Formula, Space group, Case, Method, Remark, Result
rock-salt CGe, #225, "C-site B, 1 in 16", r2SCAN meta-GGA, -, density of states within about 0.4 eV of the Fermi level 0.327 states/eV per atom
W4Ge3Si5, Pm, "neutral Si vacancy (site 5 of 5), 24-atom cell", DFT (PBE), -, density of states within about 0.4 eV of the Fermi level 0.355 states/eV per atom
RuW, #187, -, DFT (PBE), -, density of states within about 0.4 eV of the Fermi level 0.847 states/eV per atom
TiRhCu2Al8, P422, "neutral Cu vacancy (site 1 of 2), 24-atom cell", DFT (PBE), -, density of states within about 0.4 eV of the Fermi level 0.503 states/eV per atom
CuNiTiZn, #99, -, DFT-LDA, -, density of states within about 0.4 eV of the Fermi level 0.753 states/eV per atom
Ge₂Si₂TaW, #38, "Ge-site Ga (next to 5 Si, 2 Ta and 3 W), 1 in 12", DFT (PBEsol), -, density of states within about 0.4 eV of the Fermi level 0.278 states/eV per atom
MoNb₂TaW, #38, -, PW91, -, density of states within about 0.4 eV of the Fermi level 0.769 states/eV per atom
Au, #63, "substitutional Ag, under +0.8% of biaxial strain in the (11-20) plane, 12.5% Ag", MS2, doubtful, density of states within about 0.4 eV of the Fermi level 0.278 states/eV per atom
Ag₃Au₃Sn₂, #38, "Au-site In (site 2 of 2), 1 in 12", DFT (PBEsol), doubtful, density of states within about 0.4 eV of the Fermi level 0.325 states/eV per atom
As₂BeGe, #160, "As-site Te (next to 1 Be and 3 Ge), 1 in 14", DFT-LDA, -, density of states within about 0.4 eV of the Fermi level 0.123 states/eV per atom
Se₂Te₂TiW, -, freestanding sheet, WC, -, density of states within about 0.4 eV of the Fermi level 0.602 states/eV per atom; energy of mixing from WTiTe4 and WTiSe4 as such sheets -11.75 meV/atom
C₂GeSi₂Sn, #156, "Ge-site Ga, 1 in 4", DFT (PBEsol), -, density of states within about 0.4 eV of the Fermi level 0.132 states/eV per atom
Co₃FeS₈, #148, "S-site Cl (next to 3 Co and 1 S), 1 in 16", DFT (PBE), -, density of states within about 0.4 eV of the Fermi level 0.481 states/eV per atom; spin polarisation near the Fermi level 41.32 %; net spin moment of the cell 4.935 μB; largest spin moment on one atom 0.839 μB
L10 PtZn, -, "Pt-site Pd, 6.25% Pd", DFT (PBEsol), -, density of states within about 0.4 eV of the Fermi level 0.222 states/eV per atom
GeNi₆Pt₂Si₇, #6, "Ni-site Al (site 6 of 6), 16.7% Al", r2SCAN meta-GGA, -, density of states within about 0.4 eV of the Fermi level 0.315 states/eV per atom
delta-NW, #187, "W-site Mo, 1 in 18", SCAN, -, density of states within about 0.4 eV of the Fermi level 0.488 states/eV per atom
Ti4Si3Ge, Fmmm, "As substituting for Si (next to 2 Ge, 2 Si and 8 Ti), 16.7% As", DFT (PBEsol), -, density of states within about 0.4 eV of the Fermi level 0.628 states/eV per atom
AgAu₄Y, #216, "Au-site Pd, 1 in 16", DFT (PBEsol), -, density of states within about 0.4 eV of the Fermi level 0.451 states/eV per atom
S₂Ti, #136, -, DFT (PBEsol), -, density of states within about 0.4 eV of the Fermi level 0.224 states/eV per atom
TaWMoAs3, Pm, -, DFT-LDA, -, density of states within about 0.4 eV of the Fermi level 0.464 states/eV per atom
MoN₂V, #156, -, DFT (PBEsol), -, density of states within about 0.4 eV of the Fermi level 0.394 states/eV per atom
CHfNZr, #160, "Zr-site W, 1 in 7", DFT (PBEsol), -, density of states within about 0.4 eV of the Fermi level 0.240 states/eV per atom
NbS₃SeW, #156, "neutral W self-interstitial, 24-atom cell", DFT (PBE), -, density of states within about 0.4 eV of the Fermi level 0.335 states/eV per atom
Ga₃In₅Ir₄, #215, "Ga-site Sn, 1 in 6", TPSS, -, density of states within about 0.4 eV of the Fermi level 0.460 states/eV per atom